Calculated properties

[PBE0-D3(BJ)//ωB97X-D3(BJ)] gas-phase dissociation As(iPr)3 → As(iPr)2 + iPr (remark: not checked against measurements): bond dissociation energy at 0 K = 2.32 eV
[r²SCAN-D4//ωB97X-D3(BJ)] vapor-phase Cr(CO)₄(PF₃) splitting into neutral Cr(CO)₃(PF₃) and CO fragments (remark: not checked against measurements): bond dissociation energy at 0 K = 1.96 eV